r2SCAN gives trigonal Tl₅Si₂ (space group P3̄m1) (without spin polarization) a ΔHf of 0.04 eV/atom.
r2SCAN predicts that the (201) surface of CoAs2 (space group Pnnm) (no spin) has a work function φ of 4.88 eV.